{"formula": "MgGeO2", "sg": "C2/m, #12", "case": "pressurized to 10 GPa", "xc": "rev-vdW-DF2", "volume [Å³/atom]": 10.9}
{"formula": "MgCd4S5", "sg": "I-4m2", "xc": "PET-OMat-S (machine-learned potential)", "bulk modulus [GPa]": 54}
{"formula": "AuCoSe2", "sg": "R3m", "xc": "MACE-MPA-0 (machine-learned potential)", "elastic constant C11 [GPa]": 72.81, "elastic constant C12 [GPa]": 53.31, "elastic constant C13 [GPa]": 54.04, "elastic constant C33 [GPa]": 89.61, "elastic constant C44 [GPa]": -3.32}
{"formula": "L21 YCu2In", "xc": "r²SCAN", "density of states within about 0.2 eV of the Fermi level [states/eV per atom]": 0.327, "mean Fermi velocity [10⁵ m/s]": 7.200}